Crystal & Space group & Theory & Result & lab value \\
\hline
Sr2(O2)F2 & C2/m & r²SCAN+rVV10 & density ρ 4.38 g/cm^3; atomization energy per atom 5.11 eV per atom & - \\
barium hafnium oxide Ba$_{3}$Hf$_{2}$O$_{7}$ & I4/mmm & SCAN & density ρ 7.75 g/cm^3 & - \\
antiperovskite Sr3SbN & Pm-3m & r²SCAN+rVV10 & density ρ 4.81 g/cm^3; E$_{compound}$ − E$_{competing}$ phases -105 meV per atom; atomization energy per atom 3.85 eV per atom & - \\
molybdenum phosphide MoP$_{2}$ & Cmc2$_{1}$ & r²SCAN & density ρ 5.92 g/cm^3; E$_{compound}$ − E$_{competing}$ phases -21 meV per atom; atomization energy per atom 4.69 eV per atom; DOS at E$_{F}$ 0.17 per eV per atom & - \\
Lu$_{2}$Cu(SO$_{4}$)$_{2}$(TeO$_{3}$)$_{2}$ & P$\bar{1}$ & r²SCAN+rVV10 & density ρ 5.53 g/cm^3; E$_{compound}$ − E$_{competing}$ phases -7 meV per atom; atomization energy per atom 5.07 eV per atom & - \\
Bi3ScO6 & Ia-3 & r²SCAN & density ρ 8.09 g/cm^3; E$_{compound}$ − E$_{competing}$ phases 123 meV per atom; atomization energy per atom 4.60 eV per atom & - \\
calcium tantalum oxide Ca$_{2}$Ta$_{2}$O$_{7}$ & Cmcm & r²SCAN & density ρ 6.26 g/cm^3; E$_{compound}$ − E$_{competing}$ phases 36 meV per atom; atomization energy per atom 6.92 eV per atom & - \\
ScAsTe & P4/nmm & r²SCAN+rVV10 & density ρ 6.22 g/cm^3; E$_{compound}$ − E$_{competing}$ phases 40 meV per atom; atomization energy per atom 4.38 eV per atom; DOS at E$_{F}$ 0.31 per eV per atom & - \\
cobalt gallium oxide CoGa$_{2}$O$_{4}$ & P4$_{1}$22 & r²SCAN+U & density ρ 6.07 g/cm^3; E$_{compound}$ − E$_{competing}$ phases 14 meV per atom & - \\
Th6Mn23-type Zr6Fe23 & Fm-3m & r²SCAN & density ρ 7.50 g/cm^3; E$_{compound}$ − E$_{competing}$ phases 5 meV per atom; atomization energy per atom 5.01 eV per atom; DOS at E$_{F}$ 0.58 per eV per atom & - \\
iron cobalt germanide Fe$_{3}$Co$_{4}$Ge$_{2}$ & P$\bar{3}$m1 & r²SCAN & density ρ 8.72 g/cm^3; E$_{compound}$ − E$_{competing}$ phases 33 meV per atom; atomization energy per atom 4.68 eV per atom; DOS at E$_{F}$ 0.53 per eV per atom & - \\
Fe3CoGa & R-3m & r²SCAN & density ρ 8.33 g/cm^3; E$_{compound}$ − E$_{competing}$ phases 38 meV per atom; atomization energy per atom 4.45 eV per atom; DOS at E$_{F}$ 0.58 per eV per atom & - \\
yttrium iridium silicide Y$_{2}$Ir$_{2}$Si & C2/c & r²SCAN & density ρ 9.94 g/cm^3; E$_{compound}$ − E$_{competing}$ phases 23 meV per atom; atomization energy per atom 6.47 eV per atom; DOS at E$_{F}$ 0.68 per eV per atom & - \\
cesium erbium zinc telluride CsErZnTe$_{3}$ & Cmcm & HSE06+D3 & density ρ 6.22 g/cm^3; E$_{compound}$ − E$_{competing}$ phases -22 meV per atom & density 5.916 g/cm³ (orthorhombic, 153 K, calculated from X-ray cell) \\
Mn$_{2}$Rh intermetallic & Cmcm & r²SCAN & density ρ 8.42 g/cm^3; E$_{compound}$ − E$_{competing}$ phases -29 meV per atom; atomization energy per atom 4.35 eV per atom; DOS at E$_{F}$ 0.45 per eV per atom & - \\
CaZn2P2 & P-3m1 & r²SCAN & density ρ 4.07 g/cm^3; E$_{compound}$ − E$_{competing}$ phases -104 meV per atom; atomization energy per atom 3.21 eV per atom & - \\
sodium palladium silicide NaPd$_{5}$Si$_{2}$ & Immm & r²SCAN & density ρ 7.70 g/cm^3; E$_{compound}$ − E$_{competing}$ phases 40 meV per atom; DOS at E$_{F}$ 0.31 per eV per atom & - \\
strontium zinc silicide Sr$_{2}$Zn$_{3}$Si & Cm & r²SCAN & density ρ 4.83 g/cm^3; E$_{compound}$ − E$_{competing}$ phases 57 meV per atom; atomization energy per atom 2.44 eV per atom; DOS at E$_{F}$ 0.45 per eV per atom & - \\
TaAu$_{2}$ intermetallic & P6/mmm & r²SCAN & density ρ 18.61 g/cm^3; E$_{compound}$ − E$_{competing}$ phases 49 meV per atom; atomization energy per atom 4.94 eV per atom; DOS at E$_{F}$ 0.27 per eV per atom & - \\
Na$_{2}$SiP$_{2}$ & Ibam & r²SCAN & density ρ 2.08 g/cm^3; E$_{compound}$ − E$_{competing}$ phases -49 meV per atom; atomization energy per atom 3.24 eV per atom & - \\
Pb2GeTeSe2 & P3m1 & r²SCAN+rVV10 & density ρ 7.51 g/cm^3; E$_{compound}$ − E$_{competing}$ phases 40 meV per atom; atomization energy per atom 3.44 eV per atom & - \\
monoclinic CsSnCl$_{3}$ & - & r²SCAN+rVV10 & density ρ 3.59 g/cm^3; E$_{compound}$ − E$_{competing}$ phases -15 meV per atom; atomization energy per atom 3.36 eV per atom & density 3.46 g/cm³ (monoclinic, single crystal, X-ray density) \\
Bi$_{2}$ClF$_{5}$ & Immm & r²SCAN+rVV10 & density ρ 7.28 g/cm^3; E$_{compound}$ − E$_{competing}$ phases 20 meV per atom; atomization energy per atom 3.77 eV per atom & - \\
perovskite NaMgH$_{3}$ & - & r²SCAN & density ρ 1.53 g/cm^3; E$_{compound}$ − E$_{competing}$ phases -17 meV per atom; atomization energy per atom 2.26 eV per atom & - \\